Computed values

With r²SCAN, from the Fermi surface, we obtain for spinel LiTi2O4 (Fd-3m) a mean plasma frequency of 2.22 eV.